| formula | symmetry | case | method | calculated band gap [eV] |
|---|---|---|---|---|
| Y3PdAl3Si2 | - | film with its surfaces parallel to the (10-10) planes, about 12 Å thick (on the ordered crystal's own axes) | r2SCAN meta-GGA | 0.0 |
| SnGeTe3 | No. 162 | two-dimensional structure, 3 layers | HSE06 hybrid DFT | 0.0 |